Calculated properties

α-cristobalite SiO2(101) with 4.9 single silanols per nm², reaction O-Zr(NMe2)3* + OH → O-Zr(NMe2)2(NMeCH2)* + H2O (hydrogen abstraction by a radical; following O-H* + Zr(NMe2)4 → O-Zr(NMe2)3* + HNMe2; the grafted Zr is bonded to one O and one OH of the surface), 1.63 nm² cell | r2SCAN+rVV10 (remark: not checked against measurements; no saddle was found; the starting surface has a lower form) | E_a from the start of the path: 0.00 eV | overall energy barrier including desorption (largest rise from any state to a later one): 0.22 eV